r2SCAN+U run on CuGdKO3 [#12] finished: integrated molar absorption coefficient of the strongest IR line = 558 km/mol per formula unit, total IR intensity per unit volume = 38.11 km/mol per Å³, relative contribution of the strongest band to the total infrared intensity = 17 %, ω_max(Γ) without LO-TO splitting = 611 cm-1